Computed values

Within r2SCAN, an Al vacancy near the interface of SiO<sub>2</sub> on the polar faces of Al<sub>0.25</sub>Ga<sub>0.75</sub>N (depth 5.8 Å into Al<sub>0.25</sub>Ga<sub>0.75</sub>N from interface 1 (metal-face Al<sub>0.25</sub>Ga<sub>0.75</sub>N(0001)/SiO<sub>2</sub> interface), bonded to 4 N) (remark: one site in one model; the defect moves or rebonds away from this site; not converged with the cell's size; an unsure charge correction; the same calculation in HSE06 missed its lab check) is found to have a +3/0 trap level above the Al<sub>0.25</sub>Ga<sub>0.75</sub>N valence band edge of 0.47 eV.